First-principles data

[r2SCAN meta-GGA] Ni5 Rh6 V1 (#71): volume = 12.5 Å³/atom
[r2SCAN meta-GGA] Au2 Mg4 Rh1 (#166): colour CIELAB (L*) = 84, colour CIELAB (a*) = -3, colour CIELAB (b*) = 6, colour CIELAB (C*) = 7
[r2SCAN shifted to the HSE06 gap] Cu2 S3 Tl2 (#62): refractive index at long wavelengths = 3.42, electronic permittivity = 11.7, refractive index at 589 nm = 3.48, birefringence at long wavelengths = 0.420, birefringence at 589 nm = 1.127, onset of direct absorption at 1 per μm = 0.90 eV
[r2SCAN meta-GGA] NbPt12Sn3 (P4/mmm): volume = 16.2 Å³/atom
[r2SCAN meta-GGA] UPt2Si2 (C2/m): electrons per atom (filled shells, Si 3p) = 2.8, band centre from the Fermi level (filled shells, Si 3p) = -4.37 eV
[r2SCAN+U] Ni1 O6 Sb1 V1 (#163): electron mass (in the ab plane) = 1.4 m_e, electron mass (along c) = 17 m_e
[r2SCAN+rVV10] C5H9NO5Rh (#2): mean Bader charge (N) = -1.31 e, mean Bader charge (H) = 0.08 e, mean Bader charge (Rh) = 1.09 e, mean Bader charge (C) = 1.09 e, mean Bader charge (O) = -1.19 e
[r2SCAN meta-GGA] K1 O8 P2 Ru1 (#2): nearest neighbours (P–O) = 1.48 Å, nearest neighbours (Ru–O) = 1.91 Å, nearest neighbours (K–O) = 2.80 Å
[r2SCAN meta-GGA] Al7 Mn5 Y1 (#8): elastic constant (C46) = -3.3 GPa
[r2SCAN+rVV10] Ca2In2S5 (P-3m1): elastic constant (C11) = 83.3 GPa, elastic constant (C12) = 37.4 GPa, elastic constant (C13) = 24.5 GPa, elastic constant (C33) = 56.3 GPa, elastic constant (C44) = 12.1 GPa, elastic constant (C14) = 3.0 GPa
[r2SCAN meta-GGA] As4 Mg1 Si2 Zn1 (#82): elastic constant (C16) = -0.8 GPa
[r2SCAN meta-GGA] KHgPdF6 (C2): mean Bader charge (K) = 0.92 e, mean Bader charge (Hg) = 1.32 e, mean Bader charge (Pd) = 1.61 e, mean Bader charge (F) = -0.64 e
[r2SCAN+U+rVV10] Br6 K1 Ti1 V1 (#15): energy of formation = -1.46 eV/atom
[HSE06 hybrid DFT] C16H14N4NiO6S4 (#2): calculated band gap = 2.42 eV
[r2SCAN shifted to the HSE06 gap] B1 H2 Li1 (#8): refractive index at 589 nm (at 11° from a) = 1.91, refractive index at 589 nm (at 19° from c) = 1.92, refractive index at 589 nm (along b) = 1.94
[r2SCAN meta-GGA] Mn1 Nb1 Se4 V1 (#8): resistivity times mean free path along worst axis = 407 ×10⁻¹⁶ Ω m²
[r2SCAN meta-GGA] O2 Sc1 Y1 (#166): electrons per atom (filled shells, Y 4d) = 1.3, band centre from the Fermi level (filled shells, Y 4d) = -5.51 eV, electrons per atom (filled shells, Sc 3d) = 1.5, band centre from the Fermi level (filled shells, Sc 3d) = -2.49 eV, electrons per atom (filled shells, O 2p) = 4.9, band centre from the Fermi level (filled shells, O 2p) = -5.37 eV
[r2SCAN+U] KCo(SO4)2 (P-1): field gradient Vzz (K) = 1.90 ×10²¹ V/m², field gradient's asymmetry (K) = 0.08, quadrupole coupling size (K) = 2.78 MHz, highest NQR line (K) = 1.39 MHz, field gradient Vzz (Co) = 18.1 ×10²¹ V/m², field gradient's asymmetry (Co) = 0.17
[r2SCAN meta-GGA] Al1 Hf2 Mo1 (#123): mean Bader charge (Hf) = 1.01 e, mean Bader charge (Mo) = -1.25 e, mean Bader charge (Al) = -0.77 e
[r2SCAN meta-GGA] Hf5ZrFe6 (Cmmm): resistivity times mean free path along worst axis = 28.6 ×10⁻¹⁶ Ω m²
[r2SCAN+U+rVV10] Cl8 Mn2 Pb1 Sr1 (#119): effective density of valence states at 300 K = 7.9e+19 per cm³, distance to the next valence band of its spin = 0.27 eV, distance to the valence top of the other spin = 0.31 eV
[r2SCAN meta-GGA] Mg4RhPt2Au (R-3m): nearest neighbours (Mg–Pt) = 2.67 Å, nearest neighbours (Mg–Rh) = 2.67 Å, nearest neighbours (Mg–Au) = 2.75 Å
[r2SCAN meta-GGA] B2 Ir5 Y2 (#166): states at the Fermi level = 0.34 per eV per atom
[r2SCAN meta-GGA] Ce8 Gd2 O19 (#115): mean Bader basin volume (Ce) = 15.0 Å³, mean Bader basin volume (Gd) = 16.3 Å³, mean Bader basin volume (O) = 13.2 Å³